Crystal, Space group, Case, Functional, Remark, Resistivity of a 5 nm wide square wire at 295 K [μΩ cm], Resistivity of a 10 nm wide square wire at 295 K [μΩ cm], Resistivity of a 20 nm wide square wire at 295 K [μΩ cm], Resistivity of a 50 nm wide square wire at 295 K [μΩ cm]
Au2Ca, Imma, "orientation-averaged, single crystal, diffuse surface scattering (p = 0)", r²SCAN with spin–orbit coupling + a Boltzmann size-effect model, not checked against measurements; its bulk resistivity comes from a calculation that missed its lab check, 48.8, 31.1, 22.2, 17.0